Calculated properties

SiHF adsorbed on Pt(111) was studied in rev-vdW-DF2, where its minimum adsorbate–surface Si–Pt distance equals 2.31 angstrom, its fluorine–silicon bond length in the adsorbate equals 1.61 angstrom and its silicon–hydrogen bond length in the adsorbate equals 1.49 angstrom.